First-principles data

a mean-field microkinetic model on rev-vdW-DF2 (worse than guessing on published processes) predicts that thermal ALD of Ru on Ru(0001) from Ru(acac)3, then chd (doses: 10 Pa for 2 s then 100 Pa for 10 s, with 5 s purges, acac: acetylacetonate, chd: 1,3-cyclohexadiene) (remark: this model missed its lab check; the model has no sink for the precursor's carbon, so any that stays limits growth; no growth of Ru, with solid C favoured; that may be false, as this functional puts deposition too far uphill; not yet steady) has a net growth per cycle of ruthenium at a deposition temperature of 100 °C of 0.0054 atoms/nm².

r2SCAN+rVV10 gives the reaction N-H* + N-HfCl3* → (N)2HfCl2* + HCl (later ligand exchange; following N-H* + HfCl4 → N-HfCl3* + HCl; the grafted Hf is bonded to one N and three NH2 of the surface) on β-Si$_3$N$_4$(0001) bearing 6.0 NH$_2$ groups and 6.0 NH groups per nm² (surface supercell of 1.50 nm²) a zero-point correction to the activation barrier of -0.16 eV and a change in the reaction energy on including ZPE, with the products fully separated of -0.19 eV.

r2SCAN+rVV10 predicts that the reaction Si-O + H2 → Si-H + H-O of one molecule with one Si-O bond in organosilicate glass (SiCOH) with CH3/Si = 1 (Si$_{22}$C$_{22}$O$_{33}$H$_{66}$ model) (at one 1.63 Å bond picked for a low product, with the attacked Si bonded to 3 O and 1 C, and the leaving O to 2 Si at an angle of 135° to the bond, with the molecule beside it, before it reacts) (remark: the glass is a bond-switching model) has an interatomic distance from the attacked Si center to the leaving-group O of 1.63 angstrom, a distance between the attacked Si and the attacking H of the molecule of 3.14 angstrom, a H–H separation between the attacking and transferring atoms of the molecule of 0.74 angstrom and an internuclear distance r from the migrating H to the leaving-group O of 2.24 angstrom.

r2SCAN+rVV10 predicts that an isolated slab with 5 metal-atom layers built from bulk ferroelectric Pca21 ZrO$_2$ in the (111) orientation (polar axis [001], Cl-substituted surfaces, 1 O per 46 Å² on each face exchanged for 2 Cl apiece) (remark: not checked against measurements; it may have no barrier to the lower form; only metastable; the k-mesh can miss a band edge) has a surface ionization energy at the positive end of the polarization of 6.35 eV, an E$_{vac}$ − E$_{VBM}$ at the negative polar surface of 7.94 eV, an EA of the positively polarized surface of 3.46 eV, an EA (negative polar face) of 5.06 eV and a calculated VBM–CBM gap (counting any surface states) of 2.88 eV.